Compound, Symmetry, Case, Theory, Remark, Result
magnesium vanadium oxide (MgV2O5), Cmcm, +2.25% shear strain between [001] and [100], PBEsol, -, magnetic moment per atom 0.25 μB per atom
lead zinc sulfide (PbZnS2), I-42d, -, PET-OMAD-S (machine-learned potential), -, formation energy per atom -0.54 eV atom⁻¹
NaFeH3, P63/mmc, spins up-down-up-down, r2SCAN, "doubtful: the run may have ended in a false, metastable or unconverged electronic or spin state", total energy with respect to the ferromagnetically initialised state -12.46 meV per Fe atom
Ni-Au compound Ni7Au2, P-31m, -, MACE-MPA-0 (machine-learned potential), -, formation energy per atom 0.14 eV atom⁻¹